When SrCuScTe₂S (Cmcm) is calculated with HSE06+SOC, the intrinsic carrier concentration at 600 K is 4.2e+15 cm⁻³ and the intrinsic carrier concentration at 900 K is 1.6e+17 cm⁻³.
We ran r2SCAN+SOC on SrIn₂P₂ (R3̄m) (remark: The undoped crystal's own electrons and holes change the coefficient by 10 μV/K or more up to 10¹⁸ per cm³ at 900 K, and the second set's often at heavier doping and lower temperature too. Those values hang on the gap, and on giving electrons and holes the same relaxation time. r2SCAN usually makes a gap too narrow. HSE06 gives these bands a gap of 0.95 eV) and found that its intrinsic carrier concentration at 600 K is 6.5e+15 cm⁻³ and its intrinsic carrier concentration at 900 K is 1.9e+17 cm⁻³.
We ran r2SCAN+SOC on AgMg₂InSe₄ (Cm) (remark: The undoped crystal's own electrons and holes change the coefficient by 10 μV/K or more up to 10¹⁸ per cm³ at 600 K and up to 10¹⁹ at 900 K, and the second set's often at heavier doping and lower temperature too. Those values, of which some even have their sign reversed, hang on the gap, and on giving electrons and holes the same relaxation time. r2SCAN usually makes a gap too narrow. HSE06 gives these bands a gap of 1.15 eV) and found that its intrinsic carrier concentration at 600 K is 9e+16 cm⁻³ and its intrinsic carrier concentration at 900 K is 1.2e+18 cm⁻³.
We ran HSE06+SOC on pavonite (AgBi₃S₅) and found that its intrinsic carrier concentration at 300 K is 6.6e+13 cm⁻³, its intrinsic carrier concentration at 600 K is 9.9e+16 cm⁻³ and its intrinsic carrier concentration at 900 K is 1.7e+18 cm⁻³.